At the r2SCAN+rVV10+SOC level, Pt3SnZrSe10 (space group P3m1, No. 156) (remark: doubtful: it includes the strain energy of another functional's geometry) shows a formation energy of -0.66 eV atom⁻¹.

At the BEEF-vdW level, CrSi (space group P213, No. 198) (uniaxially strained by -1.5% along [110]) shows an electronic DOS in a window of about ±0.2 eV centered on the Fermi energy of 1.084 states/eV per atom, an energy relative to the unstrained structure of 2.857 meV/atom and a tension-positive uniaxial stress of -4.953 GPa.